Simulation summary

DFT-r2SCAN predicts that Hf3TiB8O20 (P1, triclinic) has a formation energy from the elements of -3.0 eV/atom.

DFT-r2SCAN predicts that Cs3SbO3(O2) (P212121, orthorhombic) (spin-restricted) has a formation energy from the elements of -1.4 eV/atom.

DFT-r2SCAN gives NaTlSnO4 (Pnma, orthorhombic) a formation energy from the elements of -1.5 eV/atom.

optB86b-vdW predicts that AlSCl (P-3m1, trigonal) has a formation energy from the elements of -1.4 eV/atom.

DFT-r2SCAN predicts that Ti5Re3OsPd (Pm, monoclinic) has a formation energy from the elements of -0.6 eV/atom.

r2SCAN+U gives Gd3CuO6 (P-1, triclinic) a formation energy from the elements of -3.0 eV/atom.

DFT-r2SCAN predicts that LiMnPO4 (Cmcm, orthorhombic) has a formation energy from the elements of -2.4 eV/atom.

DFT-r2SCAN predicts that LuHf2IrGeAs (Pmmn, orthorhombic) has a formation energy from the elements of -1.1 eV/atom.

DFT-r2SCAN gives Nb2SiBAs2 (P-4m2, tetragonal) a formation energy from the elements of -0.5 eV/atom.

DFT-r2SCAN predicts that NaMgZnAlTe4 (I-4, tetragonal) has a formation energy from the elements of -0.8 eV/atom.

DFT-PBEsol predicts that MgSc2O4 (Fd-3m, cubic) has a formation energy from the elements of -3.4 eV/atom.

DFT-r2SCAN gives Ta8Au3C4 (P-3m1) a formation energy from the elements of -0.5 eV/atom.

r2SCAN+rVV10 predicts that NaLiSnWN4 (I-4, tetragonal) has a formation energy from the elements of -0.4 eV/atom.

DFT-r2SCAN predicts that Ti19N21 (Cm) has a formation energy from the elements of -1.8 eV/atom.

DFT-r2SCAN predicts that Zr3CdB4 (P-6m2) has a formation energy from the elements of -0.8 eV/atom.

DFT-r2SCAN gives Sr2NiPdB2N2 (P-4m2, tetragonal) a formation energy from the elements of -0.9 eV/atom.